Simulation summary

- LaO6SbTi in P312, trigonal, at a temperature of 300 K: r²SCAN lattice thermal conductivity (k_L) 5.0 W/mK, isotopically pure lattice thermal conductivity 5.0 W/mK, phonon thermal conductivity for a grain size of 100 nm 3.9 W/mK, lattice thermal diffusivity α_L 2.2 mm²/s, constant-volume volumetric heat capacity ρc_v 2.30 MJ/(m³ K), heat-capacity-weighted relative anharmonic linewidth (% of phonon frequency) 2.0
- MnSe4Y2 in Fd-3m, cubic, at a temperature of 300 K: r²SCAN+rVV10 lattice thermal conductivity (k_L) 4.6 W/mK, isotopically pure lattice thermal conductivity 4.6 W/mK, phonon thermal conductivity for a grain size of 100 nm 2.4 W/mK, lattice thermal diffusivity α_L 3.2 mm²/s, constant-volume volumetric heat capacity ρc_v 1.45 MJ/(m³ K), heat-capacity-weighted relative anharmonic linewidth (% of phonon frequency) 1.3
- AsBa2GaSn in P21/m, monoclinic, at a temperature of 300 K: r²SCAN+rVV10 lattice thermal conductivity (k_L) 1.7 W/mK, isotopically pure lattice thermal conductivity 1.8 W/mK, phonon thermal conductivity for a grain size of 100 nm 1.2 W/mK, lattice thermal diffusivity α_L 1.5 mm²/s, constant-volume volumetric heat capacity ρc_v 1.14 MJ/(m³ K), heat-capacity-weighted relative anharmonic linewidth (% of phonon frequency) 1.5
- Mg2O3Zn in P-3m1, trigonal, at a temperature of 600 K: r²SCAN κ_L along a 7.0 W/mK, lattice contribution to the b-axis thermal conductivity 7.0 W/mK, phonon thermal conductivity parallel to c 4.3 W/mK
- Cu2HgS2Se2Sn in Fmm2, orthorhombic, at a temperature of 300 K: r²SCAN κ_L along a 1.6 W/mK, lattice contribution to the b-axis thermal conductivity 1.8 W/mK, phonon thermal conductivity parallel to c 1.2 W/mK
- BaIBr in Pnma, at 300 K: r²SCAN+rVV10 lattice thermal conductivity (k_L) 1.1 W/mK, isotopically pure lattice thermal conductivity 1.1 W/mK, phonon thermal conductivity for a grain size of 100 nm 0.98 W/mK, lattice thermal diffusivity α_L 1.0 mm²/s, constant-volume volumetric heat capacity ρc_v 1.11 MJ/(m³ K), heat-capacity-weighted relative anharmonic linewidth (% of phonon frequency) 2.4
- BaTm2Se4 in Pnma, at 300 K: r²SCAN+rVV10 lattice thermal conductivity (k_L) 2.6 W/mK, isotopically pure lattice thermal conductivity 2.6 W/mK, phonon thermal conductivity for a grain size of 100 nm 1.8 W/mK, lattice thermal diffusivity α_L 1.8 mm²/s, constant-volume volumetric heat capacity ρc_v 1.45 MJ/(m³ K), heat-capacity-weighted relative anharmonic linewidth (% of phonon frequency) 1.1
- wadeite-type O9Rb2Si3Ti, at a temperature of 600 K: r²SCAN κ_L along a 1.6 W/mK, lattice contribution to the b-axis thermal conductivity 1.6 W/mK, phonon thermal conductivity parallel to c 2.2 W/mK
- BeO in P63/m, hexagonal, at a temperature of 600 K: r²SCAN κ_L along a 21 W/mK, lattice contribution to the b-axis thermal conductivity 21 W/mK, phonon thermal conductivity parallel to c 51 W/mK
- chalcopyrite AsGa2P, at a temperature of 600 K: r²SCAN lattice thermal conductivity (k_L) 18 W/mK, isotopically pure lattice thermal conductivity 18 W/mK, phonon thermal conductivity for a grain size of 100 nm 7.5 W/mK, lattice thermal diffusivity α_L 9.6 mm²/s, constant-volume volumetric heat capacity ρc_v 1.88 MJ/(m³ K), heat-capacity-weighted relative anharmonic linewidth (% of phonon frequency) 1.3
- Lu2CCl2 in R-3m, at 300 K: r²SCAN+rVV10 lattice thermal conductivity (k_L) 9.5 W/mK, isotopically pure lattice thermal conductivity 9.7 W/mK, phonon thermal conductivity for a grain size of 100 nm 6.0 W/mK, lattice thermal diffusivity α_L 5.2 mm²/s, constant-volume volumetric heat capacity ρc_v 1.84 MJ/(m³ K), heat-capacity-weighted relative anharmonic linewidth (% of phonon frequency) 1.3
- zircon-type AsO4Tb, at a temperature of 600 K: r²SCAN κ_L along a 5.0 W/mK, lattice contribution to the b-axis thermal conductivity 5.0 W/mK, phonon thermal conductivity parallel to c 6.4 W/mK
- Al2MoO6 in P42/mnm, tetragonal, at a temperature of 600 K: r²SCAN κ_L along a 5.8 W/mK, lattice contribution to the b-axis thermal conductivity 5.8 W/mK, phonon thermal conductivity parallel to c 4.9 W/mK
- B4CaS7 in Pmn21, orthorhombic, at a temperature of 600 K: r²SCAN lattice thermal conductivity (k_L) 1.6 W/mK, isotopically pure lattice thermal conductivity 1.6 W/mK, phonon thermal conductivity for a grain size of 100 nm 1.5 W/mK, lattice thermal diffusivity α_L 0.67 mm²/s, constant-volume volumetric heat capacity ρc_v 2.39 MJ/(m³ K), heat-capacity-weighted relative anharmonic linewidth (% of phonon frequency) 5.2
- altaite (PbTe), at a temperature of 300 K: r²SCAN+rVV10 lattice thermal conductivity (k_L) 1.9 W/mK, isotopically pure lattice thermal conductivity 1.9 W/mK, phonon thermal conductivity for a grain size of 100 nm 1.6 W/mK, lattice thermal diffusivity α_L 1.5 mm²/s, constant-volume volumetric heat capacity ρc_v 1.20 MJ/(m³ K), heat-capacity-weighted relative anharmonic linewidth (% of phonon frequency) 5.0; vs experiment: thermal conductivity = 0.022 W/(cm K) (300 K, lattice part)
- marcasite-type OsSb2, at a temperature of 600 K: r²SCAN lattice thermal conductivity (k_L) 12 W/mK, isotopically pure lattice thermal conductivity 12 W/mK, phonon thermal conductivity for a grain size of 100 nm 8.0 W/mK, lattice thermal diffusivity α_L 6.4 mm²/s, constant-volume volumetric heat capacity ρc_v 1.89 MJ/(m³ K), heat-capacity-weighted relative anharmonic linewidth (% of phonon frequency) 0.58